Computed values

- orthorhombic Mn$_{2}$CuAl$_{5}$ (Amm2): GGA-PBEsol unit-cell parameter a 5.404 Å, unit-cell parameter b 5.403 Å, lattice parameter c 14.81 Å, crystallographic density D$_{x}$ 4.735 g/cm^3, mean nearest-neighbour (NN) spacing 2.594 Å